Calculated properties

Formula & Symmetry & Case & Functional & Average strain perpendicular to the loading direction [%] \\
\hline
PtTl2F6 & No. 164 & +3% uniaxial deformation along [1-100] & r2SCAN & -1.045 \\
Ti4RuAu & No. 123 & +2.4% uniaxial deformation along [001] & r2SCAN & -0.752 \\
Fe2Co3Cu3 & No. 115 & +2% uniaxial deformation along [110] & PBEsol & -0.611 \\
Mn6BGe2 & P-62m & +0.5% uniaxial strain along [11-20] & r2SCAN & -0.128 \\
Ru2RhNi2Ga5 & No. 166 & -1% uniaxial deformation along [0001] & r2SCAN & 0.288 \\
PdPt2NiGe2 & No. 156 & +1.5% uniaxial deformation along [1-100] & r2SCAN & -0.611 \\
Ta3NbRu4 & No. 139 & -0.8% uniaxial deformation along [110] & r2SCAN & 0.225 \\
scheelite-type YVO4 & I41/a & -3% uniaxial strain along [001] & HSE06 & 0.850 \\